Q: What does hybrid DFT (HSE06) give for KLuGeS3 (P21/m)?
A: The computed E_g^dir is 1.85 eV and the computed fundamental gap including spin–orbit effects is 1.73 eV.

Task: estimate the hybrid DFT (HSE06) result for CaVCl4 (C2/m).
Answer: computed E_g^dir 4.11 eV